{"formula": "a Si dangling bond (backed by one Ge, one O and one Si) near the interface of HfO2/SiO2 on Si0.75Ge0.25(001) strained to Si", "case": "0.6 Å into the Si0.75Ge0.25 from interface 1, the upper (001) face of Si0.75Ge0.25 against SiO2, total charge -1, reaction: Si-H → bare Si + H in a nearby bond", "xc": "r²SCAN + harmonic transition-state theory", "remark": "one path at one site in one model; the bonds that change differ from those named; only H's modes are counted; no tunnelling; the same calculation in HSE06 missed its lab check", "H/D KIE for the reverse step at 125 °C": 2.6, "H/D KIE for the reverse step at 400 °C": 1.9}
{"formula": "near-interface trivalent germanium (two Ge back bonds, one O back bond), Al2O3 on Ge(001)", "case": "0.3 Å into the Ge from interface 2, the lower (001) face of Ge against Al2O3, total charge 0, reaction: Ge-H → bare Ge + H on a nearby anion", "xc": "r²SCAN", "remark": "one path at one site in one model; the products have a lower arrangement; only H's modes are counted; not checked against measurements", "ZPE correction to the forward barrier (H) [eV]": -0.074, "ZPE correction to Ea,fwd with D in place of H [eV]": -0.052, "ZPE correction to the reverse activation energy (H) [eV]": -0.142, "change in reverse barrier height due to zero-point energy, D case [eV]": -0.100, "zero-point energy correction to the reaction energy, with hydrogen [eV]": 0.068, "zero-point vibrational energy (ZPVE) correction to the energy of reaction, deuterium case [eV]": 0.048}
{"formula": "Hf-for-Ti substitution in amorphous Ti47N33O20", "case": "arithmetic mean over sites", "xc": "PBEsol on r²SCAN geometries", "remark": "not checked against measurements; a learned potential made the glass; sites were chosen for an easy hop of the host's atom", "Eb(solute–V_Ti), neighbouring pair, positive for attraction [eV]": 0.25, "vacancy exchange barrier with a neighboring Ti vacancy [eV]": 1.02, "vacancy-hop activation energy relative to Ti self-diffusion (migration barrier difference minus binding energy) [eV]": -0.28}
{"formula": "Ruddlesden-Popper Ca4Zr3O10", "case": "(001) film at -2% biaxial strain, space group P21/c", "xc": "HSE06 on r²SCAN+rVV10 geometries", "remark": "not checked against measurements; the Ruddlesden-Popper cell can't hold tilts that may lower it", "theoretical band gap [eV]": 5.81}